{"formula": "TaRe4C3", "sg": "P-6m2", "xc": "r2SCAN meta-GGA", "heat of formation [eV per atom]": -0.1}
{"formula": "CsLaTe3Zn", "sg": "#63", "xc": "r2SCAN meta-GGA", "heat of formation [eV per atom]": -1.4}
{"formula": "Ti3N", "sg": "R-3c", "case": "(11-23) surface", "xc": "r2SCAN meta-GGA", "E_surf [J/m²]": 2.2}
{"formula": "monoclinic Cr3Te4", "case": "double counting: fixed, kelvin: 600", "xc": "r2SCAN+DMFT at 600 K with a fixed double counting", "magnetic-ion share of the DMFT DOS at the gap edge where that share is smaller (0 if gapless or if a wide band sets the gap) [%]": 0.00}